At the r2SCAN ΔSCF level, an O atom (bonded to 3 Hf at 2.08 to 2.16 Å and 1 Ti at 2.23 Å; 2.9 Å from the defect's centre; 2.2 Å into the monoclinic HfO2(010) from the electrode's outer plane) at an O vacancy (2.2 Å into the monoclinic HfO2(010) from the electrode's outer plane) in a stack of TiN(001)/HfO2(010)/TiN(001) heterostructure with HfO2 in the monoclinic phase (remark: atoms' shifts narrowly missed their lab check; one small model of the interface; the stack has a lower, rebuilt form; the shift's zero is unsure by a few tenths of an eV) shows a ΔE_B(O 1s) with respect to the mean E_B 3 to 5.5 Å from the metal in monoclinic HfO2(010) without the defect of 0.23 eV.